Simulation summary

r2SCAN on r2SCAN+rVV10 geometries predicts that intact adsorbed EtSH on fluorinated m-HfO2(001) with 7.6 bridging F/nm² (coverage 0.95 per nm²) (remark: one of several forms of this termination; the surface is metastable, as it has a lower form) has a shift of the vacuum level by the adsorbate (relative to the adsorbate-free surface) of -0.65 eV.

r2SCAN on r2SCAN+rVV10 geometries predicts that the adsorbed product of the step O-GaMe2* + NH3 → O-GaMe(NH2)* + CH4 (earlier: GaMe3 binds at O-H and loses Me as CH4) on (101)-oriented α-cristobalite SiO2 with a single-silanol surface concentration of 4.9 × 10¹⁴ cm⁻² (coverage 0.61 per nm²) (remark: the product may have lower forms) has a shift of the vacuum level by the adsorbate (relative to the adsorbate-free surface) of -0.39 eV.